With LAK on r²SCAN geometries, we obtain for a Zn atom (bonded to 4 O; 3.02 Å from the defect) at an O vacancy holding two H (charge 0; as two H on metals; the missing O was bonded to 2 Ga and 2 Zn; nearest metals Zn at 1.7 Å, Ga at 2.0 Å, Ga at 2.2 Å, Zn at 2.4 Å and Zn at 3.5 Å) in amorphous GaZnO_x (Ga/Zn = 2/1) (remark: such values missed their lab check; a learned potential made the glass) a quadrupole coupling C_Q of ⁶⁷Zn of 32.1 MHz.

With PBEsol on HSE06 geometries, we obtain for a nitrogen–nitrogen defect pair (NO–NO) in ferroelectric orthorhombic hafnium(IV) oxide (charge +1, spin 1/2, on the O site with 3 Hf at a mean 2.10 Å and the O site with 3 Hf at a mean 2.10 Å, about C1 symmetry, nucleus: O with 4 Hf at 2.14 to 2.25 Å, 3.0 Å from the atom with the most spin) (remark: the electron may be partly the host's own) an isotropic ¹⁷O hyperfine coupling a of -4.13 MHz, an axial ¹⁷O hyperfine coupling b (A∥ = a + 2b) of -1.36 MHz, a quadrupole coupling eQVzz/h of ¹⁷O of -1.16 MHz and a net spin on the atom (in its Voronoi cell) of 0.010 electrons.

With LAK on r²SCAN geometries, we obtain for an In atom (bonded to 6 O; 3.18 Å from the defect) at interstitial H (charge +1; as a hydroxyl; nearest metals In at 2.5 Å, In at 2.6 Å, In at 2.8 Å, Ga at 2.8 Å and In at 3.1 Å) in amorphous InGaO_x (In/Ga = 2/1) (remark: such values missed their lab check, which had only other elements; a learned potential made the glass) a quadrupole coupling C_Q of ¹¹⁵In of -203 MHz.

Calculations on an extra Zn atom in amorphous ZrSiO4 (mean over cells' lowest sites) with r2SCAN (remark: not checked against measurements; a learned potential made the glass) yield a transition level above valence band (+2/0) of 3.27 eV.

Calculations on a freestanding (111)-oriented cubic fluorite CeO2 (Fm-3m) film 5 cation layers thick (with 1 × (O replaced by 2 Cl) on each face per 51 Å² cell) with r²SCAN+rVV10 (remark: not checked against measurements) yield a mean cation Bader charge in cation layer 1 (counted from the surface, mean of both faces) of 2.36 e, a mean cation Bader charge in cation layer 2 (counted from the surface, mean of both faces) of 2.39 e and a mean cation Bader charge in cation layer 3 (counted from the surface, mean of both faces) of 2.39 e.

Calculations on substitutional Ni on one Al site 2.9 Å below the Al-terminated NiAl(100) surface with r²SCAN+rVV10 on rescaled rev-vdW-DF2 geometries (remark: the same calculation in rev-vdW-DF2 missed its lab check on pure metals; the clean slab may be magnetic) yield a substitution energy (Ni taken from ferromagnetic solid Ni, Al returned to solid Al) of 0.98 eV.

With ωB97M-V/SMD//B3LYP-D4, we obtain for OH⁻-mediated Hf–O bond cleavage in the Hf(OSiH3)2(OH)-OSiH3 cluster model of hafnium silicate in aqueous solution (3 further explicit waters, etchant at 1 mol/L, hydrolysis) (remark: this method missed its lab check; includes the metal's uptake of water; the metal may hold too few waters; forms with a further bridge, which can be much lower, were left out) an electronic energy of the reactant complex relative to the separated reactants of -179.4 kJ/mol, an electronic energy of the transition state relative to the separated reactants (Hf-O breaks) of -116.0 kJ/mol and an electronic energy of the product complex relative to the separated reactants of -150.3 kJ/mol.

With RPBE//rev-vdW-DF2, we obtain for the reaction Ni(tmeda)Cl2(g) + chd(g) → Ni(s) + tmeda(g) + C6H6(g) + 2 HCl(g) (chd: 1,3-cyclohexadiene, tmeda: tetramethylethylenediamine) (remark: this method missed its lab check, putting depositions too far uphill) an electronic reaction energy of 0.06 eV, a reaction free energy with each gas at 1 bar (200 °C) of -1.67 eV, a reaction free energy with each gas at 1 bar (300 °C) of -1.97 eV and a reaction free energy with each gas at 1 bar (400 °C) of -2.27 eV.

Calculations on an O vacancy with added 2 H near the interface of amorphous HfO2 on amorphous SiO2 (model 2) (1.0 Å into the amorphous HfO2 from interface 1) with HSE06 (remark: one site in one model; a metastable level; the passivant doesn't stay bonded at the defect; this method missed its lab check) yield a transition level above valence band of amorphous HfO2 (+3/+2) of 1.46 eV.

With HSE06 on r²SCAN geometries, we obtain for an O atom (bonded to 1 In and 3 Zn; 2.56 Å from the defect) at interstitial H (charge -1; as H on metal; nearest metals In at 1.8 Å, Zn at 1.8 Å, Zn at 2.8 Å, Zn at 2.9 Å and Zn at 3.0 Å) in amorphous InZnO_x (In/Zn = 1/5) (remark: such values missed their lab check; a learned potential made the glass; usually not the lowest form at this charge) a quadrupole coupling C_Q of ¹⁷O of 2.46 MHz.

With r²SCAN+rVV10//rev-vdW-DF2, we obtain for the transfer of one hydrogen atom from SiH2I2* to the surface, leaving SiHI2*, on CoSi(100) (Co/Si-terminated, 3.4 preadsorbed CH2CHCH2/nm²) (1.17 nm² cell) (remark: the same calculation in rev-vdW-DF2 missed its lab check on clean surfaces' barriers; the layer rearranges into a higher form than its reference, and a lower one may exist; the slab's lower magnetic state isn't used; the clean surface's value is doubtful) an energy of the transition state less that on the clean surface, both relative to the gas of 0.27 eV.

Calculations on the reaction Mo(CH2CHCH2)Cp(CO)2* → Mo(cyclo[CCHCHCHCH])(CH2CHCH2)(CO)2* + H* on Mo(321) precovered with 10.8 H per nm² (1.67 nm² cell) with harmonic transition-state theory on r²SCAN+rVV10//rev-vdW-DF2 (remark: the same calculation in rev-vdW-DF2 missed its lab check on clean surfaces' barriers; an adsorbate's ring lies on the surface, and has nearly left its metal; the barrier may be too high, as the path starts above the reactants' lowest state; the barrier may be too low, as DFT didn't follow the whole path; may be too fast, as any rise to the separated fragments isn't counted) yield a log10 of the forward rate constant in s⁻¹ (200 °C) of 3.6, a log10 of the forward rate constant in s⁻¹ (300 °C) of 5.5 and a log10 of the forward rate constant in s⁻¹ (400 °C) of 6.9.

With r2SCAN, we obtain for platinum at an interstitial site (Pt_i) in θ-aluminum(III) oxide in C2/m (in the lowest form on its migration path) (remark: a rival form or path lies close; not checked against measurements) a lowest principal value of the elastic dipole (positive if it expands the crystal) (charge +2, Fermi level at the valence band top) of 25.7 eV, a middle principal value of the elastic dipole (positive if it expands the crystal) (charge +2, Fermi level at the valence band top) of 32.7 eV and a highest principal value of the elastic dipole (positive if it expands the crystal) (charge +2, Fermi level at the valence band top) of 35.2 eV.

Calculations on a tungsten atom occupying an indium lattice site (WIn) in ordered In0.5Al0.5P in P-4m2 with HSE06 (remark: a charge may not be stable) yield a highest stable charge of 2 e.

With HSE06, we obtain for a niobium–vacancy defect pair (NbZr–VZr) in monoclinic zirconium(IV) oxide (in its lowest form at each charge) (remark: the supercell may bias an open shell's anisotropy; not checked against measurements) a slope of the formation energy with tensile biaxial strain in the (001) plane (charge -4, Fermi level at the valence band top) of -285 meV/% and a slope of the formation energy with tensile strain under uniaxial stress along [100] (charge -4, Fermi level at the valence band top) of -175 meV/%.

With HSE06, we obtain for Ge on Si's site next to Hf on Si's site in β-Si3N4 in P63/m (in its lowest form at each charge) (remark: not checked against measurements) a lowest principal value of the elastic dipole (positive if it expands the crystal) (charge -2, Fermi level at the valence band top) of 10.1 eV, a middle principal value of the elastic dipole (positive if it expands the crystal) (charge -2, Fermi level at the valence band top) of 25.6 eV and a highest principal value of the elastic dipole (positive if it expands the crystal) (charge -2, Fermi level at the valence band top) of 41.6 eV.

Calculations on the reaction Rh(acac)(cod)* → Rh(cod)* + acac* on Rh(211) precovered with 4.5 Si per nm² (1.78 nm² cell, acac: acetylacetonate, cod: 1,5-cyclooctadiene) with harmonic transition-state theory on r²SCAN+rVV10//rev-vdW-DF2 (remark: the same calculation in rev-vdW-DF2 missed its lab check on clean surfaces' barriers; only an estimate, as no saddle converged; the slab's lower magnetic state isn't used; may be too fast, as any rise to the separated fragments isn't counted) yield a log10 of the forward rate constant in s⁻¹ (200 °C) of 9.5, a log10 of the forward rate constant in s⁻¹ (300 °C) of 10.0, a log10 of the forward rate constant in s⁻¹ (400 °C) of 10.4 and a log10 of the reaction probability per collision from the gas (300 °C) of 0.0.

Calculations on a boron–hafnium defect pair (BAl–HfAl) in wurtzite aluminium nitride (charge +1, atom: Hf with 5 N at 2.02 to 2.87 Å, part of the defect) with r2SCAN yield a Bader charge of Hf (ground state) of 2.24 e.

Calculations on the gas-phase reaction Mo(MeCp)(CO)(NO) + C6H5OH → MoH(OC6H5)(MeCp)(CO)(NO) (second reactant: a molecular model of a phenolic hydroxyl; surface modeled: an oxidised carbon mask, or a resist) with transition-state theory with Eckart tunneling on PBE0-D3(BJ)//ωB97X-D3(BJ) (remark: not checked against measurements; overstated, as the saddle lies below the reactants) yield a log10 of the rate constant in cm³ molecule⁻¹ s⁻¹ (100 °C, high-pressure limit) of -12.8, a log10 of the rate constant in cm³ molecule⁻¹ s⁻¹ (200 °C, high-pressure limit) of -13.5, a log10 of the rate constant in cm³ molecule⁻¹ s⁻¹ (300 °C, high-pressure limit) of -13.9 and a log10 of the rate constant in cm³ molecule⁻¹ s⁻¹ (400 °C, high-pressure limit) of -14.2.

Calculations on self-trapped holes (a peroxide at charge +2) in amorphous InGaZnO4 (cooled at 270 K/ps) (on atoms within a few Å of an O site at the top of the valence band, originally bonded to Zn at 1.94 Å, Zn at 1.99 Å, Zn at 2.00 Å, In at 2.22 Å) with r2SCAN (remark: a learned potential made the glass; not checked against measurements, and a related check on crystals missed; a single hole may be bound too weakly; one site in one model; includes a lasting rearrangement of the glass) yield an effective correlation energy U of -0.27 eV.

With LDA, we obtain for Ca/Nb-codoped HfO2 in the antipolar Pbca phase, 6.25 cation% Ca and 12.5 cation% Nb (stress-free, one quasi-random Hf26Nb4Ca2O64 cell) (remark: not checked against measurements) a shortest edge of the pseudocubic cell of 4.946 Å, a middle edge of the pseudocubic cell of 5.006 Å and a longest edge of the pseudocubic cell of 5.178 Å.

With RPBE on rescaled r²SCAN geometries, we obtain for F bound to the N vacancy in Nb4N3 in I4/mmm (the lowest of the inequivalent N sites, F next to 6 Nb, including the vacancy's formation, F taken from F2 gas, removed N referred to the pure element) (remark: not checked against measurements) a solution energy (without zero-point energy) of 0.25 eV and a solution energy (with zero-point energy from r2SCAN) of 0.27 eV.

Calculations on the gas-phase reaction ScHBr2 + H2 → ScH2Br + HBr with collision-limit rate theory on PBE0-D3(BJ)//ωB97X-D3(BJ) (remark: the same calculation in ωB97M-V missed its lab check on rates; no saddle was found, and the real rate may be far lower) yield a log10 of an upper bound on the rate constant in cm³ molecule⁻¹ s⁻¹ (100 °C, high-pressure limit) of -38.6, a log10 of an upper bound on the rate constant in cm³ molecule⁻¹ s⁻¹ (200 °C, high-pressure limit) of -32.1, a log10 of an upper bound on the rate constant in cm³ molecule⁻¹ s⁻¹ (300 °C, high-pressure limit) of -27.9 and a log10 of an upper bound on the rate constant in cm³ molecule⁻¹ s⁻¹ (400 °C, high-pressure limit) of -24.9.

Calculations on a fluorine–fluorine defect pair (FO–FO) in hexagonal germanium(IV) oxide (charge 0, atom: Ge with 2 O at 1.76 to 1.78 Å, 1 F at 1.78 Å and 1 Ge at 2.46 Å, 1.1 Å from the defect) with HSE06 ΔSCF on r²SCAN geometries (remark: such values missed their lab check) yield a core-level Ge 2p binding-energy shift (relative to the perfect crystal) of -0.09 eV.